DFT results

PET-OMat-S (machine-learned potential) predicts that tetragonal HS (space group P4₁2₁2) (remark: doubtful: it includes the strain energy of another functional's geometry) has an E_f of -0.07 eV atom⁻¹.
DFT-PBE predicts that trigonal intermetallic Nb₃Fe₈Ga (space group P3m1) has an E_f of -0.14 eV atom⁻¹.